compound; symmetry; case; functional; remark; result
TaSn₄S₇Se₃; P3m1; neutral Sᵢ, cell size N_atoms = 45; r²SCAN+D3(BJ)-ATM; -; electronic density of states near the Fermi level (within about 0.4 eV) 0.161 states/eV per atom
Al₅GaNP₃As₂; Pm; -; GGA-PBEsol; -; ΔE_mix vs. Pm Ga₆NP₃As₂ and Pm Al₆NP₃As₂ 15.78 meV/atom
Y₆Bi₃TeSe₂ (0 1 0); C2/m; d_slab = 19.2 Å; GGA-PBEsol; -; surface energy per unit area 1.02 J/m2
Ag₂CuVTe₄; P4̄2m; Co_Cu, substituted fraction x = 1/4; GGA-PBEsol; -; computed electronic gap between occupied and empty levels 0.000 eV
ZrVAg; P4/nmm; -; GGA-PBEsol; -; "C33 158.1 GPa; C44 32.29 GPa; ν (Hill average) 0.375; longitudinal wave velocity of the polycrystalline aggregate 4.633 km s⁻¹; speed of sound (shear waves, polycrystal) 2.071 km s⁻¹; Debye characteristic temperature from elastic data 269.3 K"
Pb4SeTe3; P-1; -; GGA-PBEsol; doubtful; hole eff. mass (directional harmonic avg.) 0.097 m_e
Cs₄Co₂Se₃SF₂; Cm; -; PET-OMat-S (machine-learned potential); -; "speed of sound (shear waves, polycrystal) 1.974 km s⁻¹; Debye characteristic temperature from elastic data 225.3 K"
In₃Sn₃Se₈; R3̄m; -; r²SCAN; -; "lattice parameter a 8.146 Å; lattice parameter c 21.10 Å"
Al3P2As; P-4m2; -; r²SCANh; -; "computed maximum gap around the Fermi energy 2.251 eV; computed electronic gap between occupied and empty levels 2.251 eV"
LaPd₇As₂ (1 0 0); I4/mmm; d_slab = 4.1 Å; HSE; doubtful: it includes the strain energy of another functional's geometry; surface energy per unit area 1.07 J/m2
Li₂TlAsS₄ (1 0 0); I4̄2m; d_slab = 6.6 Å; TM; doubtful: it includes the strain energy of another functional's geometry; surface energy per unit area 0.34 J/m2
VOF2; Pnn2; -; PBEsol+DMFT; -; "maximum long-time d-shell magnetic moment in the paramagnetic phase 1.052 μ_B; instantaneous d-shell moment (maximum over sites) 1.556 μ_B"
PrZnSbO (1 0 0); P4/nmm; d_slab = 8.2 Å; SevenNet-0 (machine-learned potential); -; surface energy per unit area 0.66 J/m2
Ti₃V₂N₄ (0 0 1); C2/m; d_slab = 6.2 Å; r²SCAN; -; surface energy per unit area 2.51 J/m2
Ca2TeCl2; P-3m1; Br substituting for Te, 1 in 6; DFT-LDA; doubtful; "M_tot per cell 0.000 μ_B; largest single-site spin moment (m_max) 0.000 μ_B"
NbSe₂; P6₃/mmc; Ru_Nb (site 2 of 2), substituted fraction x = 1/16; OFR2; -; electronic density of states near the Fermi level (within about 0.4 eV) 0.514 states/eV per atom
NiCu₄ (1 0 1); I4/mmm; d_slab = 7.4 Å; GGA-PBEsol; -; surface energy per unit area 2.14 J/m2
CaAg₄Al₆; P6̄m2; Pd_Ag (9-fold site), substituted fraction x = 1/12; r²SCAN; -; electronic density of states near the Fermi level (within about 0.4 eV) 0.284 states/eV per atom
L21 VRu₂Ga (1 1 0); -; d_slab = 8.4 Å; r²SCAN; -; surface energy per unit area 2.62 J/m2
RbPtO₆I; P312; -; MACE-MPA-0 (machine-learned potential); -; "Hill shear modulus 20.24 GPa; modulus of elasticity (Hill average) 52.67 GPa; C11 118.2 GPa; C12 48.19 GPa; C13 25.52 GPa; C33 37.83 GPa"
Ag₃O₄; P2₁/c; -; GGA-PBEsol; -; E_f -0.08 eV/atom
Sn2BiSbTe5; Cm; (010) surface, 6.2 Å film; PET-OMat-S (machine-learned potential); -; surface energy per unit area 0.06 J/m2
La₂Ag₃InAl₄; P4̄m2; neutral Ag_La, cell size N_atoms = 30; GGA-PBEsol; -; electronic density of states near the Fermi level (within about 0.4 eV) 0.434 states/eV per atom
Ti4NiZn; P4/mmm; -; GGA-PBEsol; -; electronic density of states near the Fermi level (within about 0.2 eV) 0.822 states/eV per atom